Simulation summary

Q: What does transition-state theory on rev-vdW-DF2//r2SCAN+rVV10 (no better than guessing on published processes) give for the initial uptake of HfCl4 after the inhibitor butyl(dimethylamino)dimethylsilane (100 Pa; a layer with a one-molecule gap in each cell wherever it stays) on adsorbate-free W(110) against non-crystalline Si₃N₄ with 4.3 NH₂ and 4.3 NH per square nanometre (precursor pressure of 10 Pa) (remark: this method missed its lab check on sticking probabilities; first steps on ideal surfaces, not a film's selectivity; one patch of a glass that a learned potential made; the slab has a lower form; this approach missed its lab check on selectivity; uptake on Si3N4 may be too high; uptake on W(110) is rough)?
A: The log10 of the uptake rate ratio of W(110) to Si₃N₄ at 150 °C is -1.8, the log10 of the uptake rate ratio of W(110) to Si₃N₄ at 250 °C is -2.3 and the log10 of the uptake rate ratio of W(110) to Si₃N₄ at 350 °C is -2.6.